1. Ba2TiNbS6 (No. 166): HSE06 calculated band gap 0.51 eV
2. Li4GdOsO6 (No. 5): HSE06 calculated band gap 2.82 eV